Simulation summary

[r2SCAN+rVV10] wurtzite GaN with 4.17% Ca and 4.17% Ge on the cation sublattice, fully relaxed, single Ga44Ca2Ge2N48 SQS: effective CN of Ga = 4.0, mean bond distance of Ga to its bonded neighbours = 1.946 Å, effective CN of Ca = 4.0, mean bond distance of Ca to its bonded neighbours = 2.232 Å, effective CN of Ge = 4.0, mean bond distance of Ge to its bonded neighbours = 1.879 Å
[r2SCAN+rVV10] Zn+Sn co-substituted rocksalt GaN (cation-site fractions: 4.17% Zn, 4.17% Sn), fully relaxed, single Ga44Zn2Sn2N48 SQS: effective CN of Ga = 6.0, mean bond distance of Ga to its bonded neighbours = 2.109 Å, effective CN of Sn = 6.0, mean bond distance of Sn to its bonded neighbours = 2.150 Å, effective CN of Zn = 6.0, mean bond distance of Zn to its bonded neighbours = 2.196 Å